Simulation summary

Crystal	Symmetry	Functional	Result
Mn1 O5 Si1 Tl2	P4/nmm	PBE+U	V/N 14.6 Å³/atom
Sn5S4Se	Immm	DFT-PBE	lattice parameter along the a axis 4.164 Å; b lattice parameter 5.898 Å; lattice constant c 20.82 Å; density 5.201 g/cm3; mean nearest-neighbour (NN) spacing 2.923 Å